Within r²SCAN, HfPd2Pt (space group Cmcm) is found to have a mean Bader charge (Hf) of 1.91 e, a mean Bader charge (Pd) of -0.47 e and a mean Bader charge (Pt) of -0.96 e.
Within r²SCAN, Sc3MnRh4 (space group R-3m) is found to have a mean Bader charge (Sc) of 1.58 e, a mean Bader charge (Mn) of 0.66 e and a mean Bader charge (Rh) of -1.35 e.
Within r2SCAN+rVV10, Tl4TiS4 (space group P21/c) is found to have a mean Bader charge (Tl) of 0.58 e, a mean Bader charge (Ti) of 1.77 e and a mean Bader charge (S) of -1.02 e.
ZrN (space group P63/mmc) was studied in r²SCAN, where its mean Bader charge (Zr) equals 1.89 e and its mean Bader charge (N) equals -1.89 e.
C4H16ClI5N8S4 (space group P21/c) was studied in r2SCAN+rVV10, where its mean Bader charge (C) equals 1.24 e, its mean Bader charge (H) equals 0.49 e, its mean Bader charge (N) equals -1.32 e, its mean Bader charge (S) equals 0.18 e, its mean Bader charge (I) equals -0.44 e and its mean Bader charge (Cl) equals -0.73 e.
Within r2SCAN+rVV10, K2ZrI2Cl4 (space group I4/mmm) is found to have a mean Bader charge (K) of 0.88 e, a mean Bader charge (Zr) of 2.33 e, a mean Bader charge (I) of -0.63 e and a mean Bader charge (Cl) of -0.71 e.
Within r²SCAN, ordered K3.5Na0.5ZnO3 (space group P-1) is found to have a mean Bader charge (K) of 0.80 e, a mean Bader charge (Na) of 0.84 e, a mean Bader charge (Zn) of 1.02 e and a mean Bader charge (O) of -1.41 e.
Pd2AgBi (space group P4/mmm) was studied in r²SCAN, where its mean Bader charge (Pd) equals -0.28 e, its mean Bader charge (Ag) equals 0.06 e and its mean Bader charge (Bi) equals 0.51 e.
Within r²SCAN, Ca3Ir4Si4 (space group Immm) is found to have a mean Bader charge (Ca) of 1.43 e, a mean Bader charge (Ir) of -1.81 e and a mean Bader charge (Si) of 0.73 e.
Y4PdGa3 (space group Pmm2) was studied in r²SCAN, where its mean Bader charge (Y) equals 1.59 e, its mean Bader charge (Pd) equals -1.87 e and its mean Bader charge (Ga) equals -1.49 e.
Within r²SCAN, YAlGe (space group I4/mmm) is found to have a mean Bader charge (Y) of 1.52 e, a mean Bader charge (Al) of 0.50 e and a mean Bader charge (Ge) of -2.02 e.
Within r²SCAN, WCo2Ni (space group P4/mmm) is found to have a mean Bader charge (W) of 0.73 e, a mean Bader charge (Co) of -0.21 e and a mean Bader charge (Ni) of -0.31 e.
Sr3Si2 (space group P4/mbm) was studied in r²SCAN, where its mean Bader charge (Sr) equals 1.21 e and its mean Bader charge (Si) equals -1.67 e.
Within r2SCAN+rVV10, Ta(O2)F5 (space group Imm2) is found to have a mean Bader charge (Ta) of 3.25 e, a mean Bader charge (O) of 0.00 e and a mean Bader charge (F) of -0.65 e.
Fe2Pd8Sn (space group C2/m) was studied in r²SCAN, where its mean Bader charge (Fe) equals 0.81 e, its mean Bader charge (Pd) equals -0.31 e and its mean Bader charge (Sn) equals 0.83 e.
Ba2Au3Zn4Ga (space group P-4m2) was studied in r²SCAN, where its mean Bader charge (Ba) equals 1.31 e, its mean Bader charge (Au) equals -1.01 e, its mean Bader charge (Zn) equals 0.16 e and its mean Bader charge (Ga) equals -0.23 e.
Within r2SCAN+rVV10, Ba3SrBi6Se13 (space group P21/m) is found to have a mean Bader charge (Ba) of 1.46 e, a mean Bader charge (Sr) of 1.50 e, a mean Bader charge (Bi) of 1.13 e and a mean Bader charge (Se) of -0.98 e.
Within r²SCAN, Ca3Ni2As3 (space group Cmcm) is found to have a mean Bader charge (Ca) of 1.37 e, a mean Bader charge (Ni) of -0.28 e and a mean Bader charge (As) of -1.18 e.
Na2MgB4N4H20 (space group I41/a) was studied in r²SCAN, where its mean Bader charge (Na) equals 0.90 e, its mean Bader charge (Mg) equals 1.72 e, its mean Bader charge (B) equals 1.94 e, its mean Bader charge (N) equals -1.54 e and its mean Bader charge (H) equals -0.25 e.
Mg14ZnCrO16 (space group Pmmm) was studied in r2SCAN+U, where its mean Bader charge (Mg) equals 1.74 e, its mean Bader charge (Zn) equals 1.30 e, its mean Bader charge (Cr) equals 1.42 e and its mean Bader charge (O) equals -1.70 e.
Within r2SCAN+rVV10, Hg2GeSe (space group Pmn21) is found to have a mean Bader charge (Hg) of 0.00 e, a mean Bader charge (Ge) of 0.65 e and a mean Bader charge (Se) of -0.66 e.
Ir2Ga (space group P2/m) was studied in r²SCAN, where its mean Bader charge (Ir) equals -0.43 e and its mean Bader charge (Ga) equals 0.87 e.
Within r2SCAN+U, KPuO3 (space group Pm-3m) is found to have a mean Bader charge (K) of 0.85 e, a mean Bader charge (Pu) of 2.64 e and a mean Bader charge (O) of -1.16 e.
PbCuScS3 (space group Cmcm) was studied in r²SCAN, where its mean Bader charge (Pb) equals 1.17 e, its mean Bader charge (Cu) equals 0.44 e, its mean Bader charge (Sc) equals 1.85 e and its mean Bader charge (S) equals -1.15 e.